Computed values

Task: estimate the PET-OMAD-S (machine-learned potential) result for Ba₄Ge₃O₁₂Sn (space group P1) (biaxially strained by +2% in the (001) plane).
Answer: volume 17.5 Å^3/atom

Task: estimate the PBEsol result for Co₃Nb₂NiSi₄ (space group P-4m2).
Answer: volume 12.5 Å^3/atom

Task: estimate the LDA result for SSe₅Zr₃ (space group Cm).
Answer: volume 23.0 Å^3/atom

Q: What does LDA give for B₄C₄La (space group P-6m2) (biaxially strained by -1.2% in the (0001) plane)?
A: The volume is 12.3 Å^3/atom.

Q: What does EAM (force field) give for Mo₆Ni₇ (space group R-3m) (uniaxial strain ∥ [1-100]: +3%)?
A: The volume is 13.6 Å^3/atom.

Task: estimate the PBEsol result for Cu₂PtSc₂ (space group I4/mmm) (uniaxial strain ∥ [110]: -2.4%).
Answer: volume 15.5 Å^3/atom

Q: What does BEEF-vdW give for Li7Ag2 (space group P-31m)?
A: The volume is 17.8 Å^3/atom.

Q: What does MACE-MPA-0+D3(BJ) (machine-learned potential) give for AlGa₇Se₇Te (space group P3m1) (uniaxial strain ∥ [1-100]: +1%)?
A: The volume is 25.3 Å^3/atom.